Calculated properties

Q: What does DFT (r2SCAN) give for TlHfS2Cl (P21/m)?
A: The distance from sulfur to the closest atom in its first coordination shell is 2.504 Å and the first-shell S bond distance (max.) is 2.599 Å.

Q: What does hybrid DFT (HSE06) give for MgPb5SSe5 (P2/m)?
A: The distance from sulfur to the closest atom in its first coordination shell is 2.963 Å and the first-shell S bond distance (max.) is 3.006 Å.

Task: estimate the DFT (r2SCAN) result for Ba6S5Te (C2/m).
Answer: distance from sulfur to the closest atom in its first coordination shell 3.129 Å and first-shell S bond distance (max.) 3.306 Å

Q: What does r2SCAN+D3(BJ) give for HfS2Te2Zr (Cm)?
A: The distance from sulfur to the closest atom in its first coordination shell is 2.512 Å and the first-shell S bond distance (max.) is 2.565 Å.

Q: What does DFT (r2SCAN) give for Cu2HgTiSSe3 (Cm)?
A: The distance from sulfur to the closest atom in its first coordination shell is 2.265 Å and the first-shell S bond distance (max.) is 2.604 Å.

Q: What does DFT (r2SCAN) give for Pb3S2Se4Sn3 (C2)?
A: The distance from sulfur to the closest atom in its first coordination shell is 2.736 Å and the first-shell S bond distance (max.) is 3.231 Å.